compound  system  method  remark  log₁₀ of the rate coefficient in cm³ molecule⁻¹ s⁻¹ at 100 °C in the high-pressure limit  log₁₀ of the rate coefficient in cm³ molecule⁻¹ s⁻¹ at 200 °C in the high-pressure limit  log₁₀ of the rate coefficient in cm³ molecule⁻¹ s⁻¹ at 300 °C in the high-pressure limit  log₁₀ of the rate coefficient in cm³ molecule⁻¹ s⁻¹ at 400 °C in the high-pressure limit
gas-phase protolysis Mo((CH3)3CN)2Cl2 + HI → Mo((CH3)3CN)2ClI + HCl  -  transition-state theory with Eckart tunneling on PBE0-D3(BJ)//ωB97X-D3(BJ)  the same calculation in ωB97M-V missed its lab check on rates  -16.5  -15.9  -15.4  -15.1
gas-phase ligand-exchange reaction GeH(CH2CH3)3 + Zn(C2H5)2 → Ge(CH2CH3)4 + ZnH(C2H5)  -  transition-state theory with Eckart tunneling on PW6B95-D3(BJ)//ωB97X-D3(BJ)  not checked against measurements  -35.1  -31.1  -28.5  -26.6
gas-phase ligand exchange Ir(Me-amd)(CO)2 + AlCl3 → IrCl(CO)2 + Al(Me-amd)Cl2  Me-amd: N,N'-dimethylacetamidinate  transition-state theory with Eckart tunneling on PBE0-D3(BJ)//ωB97X-D3(BJ)  not checked against measurements; in ωB97M-V at 300 °C it's limited by collisions, so only an upper bound; overstated, as the saddle lies below the reactants; the pair may be trapped as a complex  -9.7  -9.6  -9.6  -9.6
gas-phase reaction GeCl3OH + H2O → GeCl2(OH)2 + HCl  -  transition-state theory with Eckart tunneling on PBE0-D3(BJ)//ωB97X-D3(BJ)  the same calculation in ωB97M-V missed its lab check on rates  -23.6  -21.6  -20.3  -19.4